{"compound": "Si–Si bond rupture in aqueous medium with H₃PO₄ as the etching species (silicon represented by the cluster Si(OH)₃–SiH₃)", "system": "3 further explicit waters, etchant at 1 mol/L, associative path", "method": "ωB97M-V/SMD//B3LYP-D4", "remark": "this method missed its lab check", "electronic energy of the reactant complex relative to the separated reactants [kJ/mol]": -51.6, "electronic energy of the intermediate relative to the separated reactants (adduct) [kJ/mol]": -14.0, "electronic energy of the second transition state relative to the separated reactants (Si-Si breaks and 3 H transfers) [kJ/mol]": 35.7, "electronic energy of the product complex relative to the separated reactants [kJ/mol]": -157.8}
{"compound": "attack by H₂O₂, with retention of its O–O bond, that ruptures the Si–O bond of a Si(OH)₃-OSiH₃ cluster representing SiO₂ in aqueous medium", "system": "3 further explicit waters, etchant at 1 mol/L, associative path", "method": "ωB97M-V/SMD//B3LYP-D4", "remark": "this method missed its lab check", "electronic energy of the reactant complex relative to the separated reactants [kJ/mol]": -44.5, "electronic energy of the first transition state relative to the separated reactants (Si-O forms and H transfer) [kJ/mol]": 7.0, "electronic energy of the intermediate relative to the separated reactants (adduct) [kJ/mol]": 7.2, "electronic energy of the second transition state relative to the separated reactants (Si-O breaks and H transfer) [kJ/mol]": 31.0, "electronic energy of the product complex relative to the separated reactants [kJ/mol]": -17.7}
{"compound": "Si–Si bond scission in SiH₃-SiH₃ (Si cluster model) by aqueous H₂F₃⁻", "system": "3 further explicit waters, etchant at 1 mol/L, associative path", "method": "ωB97M-V/SMD//B3LYP-D4", "remark": "this method missed its lab check", "electronic energy of the reactant complex relative to the separated reactants [kJ/mol]": -15.1, "electronic energy of the first transition state relative to the separated reactants (Si-F forms and 2 H transfers) [kJ/mol]": 32.9, "electronic energy of the intermediate relative to the separated reactants (adduct) [kJ/mol]": 8.0, "electronic energy of the second transition state relative to the separated reactants (Si-Si breaks and 2 H transfers) [kJ/mol]": 46.0, "electronic energy of the product complex relative to the separated reactants [kJ/mol]": -128.5}
{"compound": "Ge-Ge oxidation in GeH(SiH₃)₂-GeH₃ (SiGe model cluster) by H₂O₂(aq)", "system": "3 further explicit waters, etchant at 1 mol/L, one-step oxidation", "method": "ωB97M-V/SMD//B3LYP-D4", "remark": "this method missed its lab check", "electronic energy of the reactant complex relative to the separated reactants [kJ/mol]": -25.2, "electronic energy of the product complex relative to the separated reactants [kJ/mol]": -368.6}